Simulation summary

Task: estimate the r2SCAN result for an In atom (bonded to 5 O; 3.96 Å from the defect) at interstitial H (charge +1; as a hydroxyl; nearest metals Zn at 2.4 Å, Zn at 2.4 Å, In at 2.7 Å, In at 2.7 Å and In at 2.7 Å) in amorphous InGaZnO4 of low density (5.24 g/cm³) (remark: such values missed their lab check, which had only other elements; a learned potential made the glass).
Answer: ¹¹⁵In quadrupolar coupling constant C_Q 271 MHz and EFG tensor asymmetry 0.61